Computed values

formula & space group & method & result \\
\hline
Ra2AgScO4 & No. 123 & DFT-r2SCAN & Ag 4d electron count per atom (filled states) 9.6; occupied Ag 4d band center relative to the valence band maximum -3.64 eV; Sc 3d electron count per atom (filled states) 1.3; occupied Sc 3d band center relative to the valence band maximum -2.21 eV; O 2p electron count per atom (filled states) 5.2; occupied O 2p band center relative to the valence band maximum -1.63 eV \\
La7PtBr12 & No. 148 & r2SCAN+rVV10 & Br 4p electron count per atom (filled states) 5.3; Br 4p-band center vs. EF (occupied states) -5.11 eV \\
Nd2Ni2Cd & P4/mbm & DFT-r2SCAN & Nd 5d electron count per atom (filled states) 2.5; Nd 5d-band center vs. EF (occupied states) -2.02 eV; Ni 3d electron count per atom (filled states) 8.9; Ni 3d-band center vs. EF (occupied states) -1.67 eV; Cd 4d electron count per atom (filled states) 9.9; Cd 4d-band center vs. EF (occupied states) -8.90 eV \\
CoMn2Se4 & No. 12 & DFT-r2SCAN & Co 3d electron count per atom (filled states) 7.7; Co 3d-band center vs. EF (occupied states) -1.85 eV; Mn 3d electron count per atom (filled states) 5.3; Mn 3d-band center vs. EF (occupied states) -3.63 eV; Se 4p electron count per atom (filled states) 4.7; Se 4p-band center vs. EF (occupied states) -3.67 eV \\
CrRu6Al5 & No. 65 & DFT-r2SCAN & Cr 3d electron count per atom (filled states) 4.9; Cr 3d-band center vs. EF (occupied states) -2.83 eV; Ru 4d electron count per atom (filled states) 7.5; Ru 4d-band center vs. EF (occupied states) -2.37 eV; Al 3p electron count per atom (filled states) 2.0; Al 3p-band center vs. EF (occupied states) -3.74 eV \\
La3NiGa3Ge2 & No. 189 & DFT-r2SCAN & La 5d electron count per atom (filled states) 2.2; La 5d-band center vs. EF (occupied states) -2.46 eV; La 4f electron count per atom (filled states) 0.2; La 4f-band center vs. EF (occupied states) -1.73 eV; Ni 3d electron count per atom (filled states) 8.8; Ni 3d-band center vs. EF (occupied states) -2.01 eV \\
Ba2OsO5(OH) & No. 8 & DFT-r2SCAN & H 1s electron count per atom (filled states) 0.3; occupied H 1s band center relative to the valence band maximum -6.97 eV \\
K5TlMo4O16 & No. 10 & DFT-r2SCAN & K 3p electron count per atom (filled states) 6.0; occupied K 3p band center relative to the valence band maximum -10.86 eV; Tl 6s electron count per atom (filled states) 0.7; occupied Tl 6s band center relative to the valence band maximum -5.37 eV; Tl 6p electron count per atom (filled states) 0.7; occupied Tl 6p band center relative to the valence band maximum -3.39 eV \\
C10H7Br5O2 & No. 9 & r2SCAN+rVV10 & C 2p electron count per atom (filled states) 2.6; occupied C 2p band center relative to the valence band maximum -4.98 eV; H 1s electron count per atom (filled states) 0.7; occupied H 1s band center relative to the valence band maximum -4.92 eV; O 2p electron count per atom (filled states) 4.5; occupied O 2p band center relative to the valence band maximum -3.79 eV \\
Ca3UZr2N6 & No. 12 & DFT-r2SCAN & N 2p electron count per atom (filled states) 4.3; N 2p-band center vs. EF (occupied states) -3.86 eV \\
K2CaPu3O12 & No. 2 & r2SCAN+U & O 2p electron count per atom (filled states) 4.5; occupied O 2p band center relative to the valence band maximum -2.32 eV \\
MgHf5Ru6 & No. 71 & DFT-r2SCAN & Hf 5d electron count per atom (filled states) 2.9; Hf 5d-band center vs. EF (occupied states) -2.55 eV; Ru 4d electron count per atom (filled states) 7.5; Ru 4d-band center vs. EF (occupied states) -2.19 eV \\
Ca2TiO4 & P21/c & DFT-r2SCAN & Ti 3d electron count per atom (filled states) 2.1; occupied Ti 3d band center relative to the valence band maximum -2.28 eV; O 2p electron count per atom (filled states) 5.1; occupied O 2p band center relative to the valence band maximum -1.60 eV \\
Ca2PdPt2 & No. 15 & DFT-r2SCAN & Pd 4d electron count per atom (filled states) 9.5; Pd 4d-band center vs. EF (occupied states) -2.59 eV; Pt 5d electron count per atom (filled states) 9.3; Pt 5d-band center vs. EF (occupied states) -2.88 eV \\
Tl2LaYS4 & P2/m & r2SCAN+rVV10 & Tl 6s electron count per atom (filled states) 1.9; occupied Tl 6s band center relative to the valence band maximum -4.42 eV; Tl 6p electron count per atom (filled states) 0.9; La 5d electron count per atom (filled states) 1.8; La 4f electron count per atom (filled states) 0.2; occupied La 4f band center relative to the valence band maximum -1.76 eV \\
Cs2CrCl6 & No. 186 & r2SCAN+U+rVV10 & Cs 5p electron count per atom (filled states) 6.0; occupied Cs 5p band center relative to the valence band maximum -5.83 eV; Cr 3d electron count per atom (filled states) 4.5; occupied Cr 3d band center relative to the valence band maximum -2.63 eV; Cl 3p electron count per atom (filled states) 5.5; occupied Cl 3p band center relative to the valence band maximum -1.43 eV \\